[MACE-MPA-0 (machine-learned potential)] NbMoCo4 [F-43m] (remark: without LO-TO splitting): highest-frequency Γ mode without LO–TO splitting = 292 1/cm
[rVV10] C10H8N2Te2 [P21/c] (remark: without LO-TO splitting): highest-frequency Γ mode without LO–TO splitting = 3077 1/cm
[PBEsol] NaCa2AlSe4 [I-42m] (remark: without LO-TO splitting): highest-frequency Γ mode without LO–TO splitting = 354 1/cm
[MACE-MPA-0 (machine-learned potential)] Na2LiFeH6 [P-3m1] (remark: without LO-TO splitting): highest-frequency Γ mode without LO–TO splitting = 1853 1/cm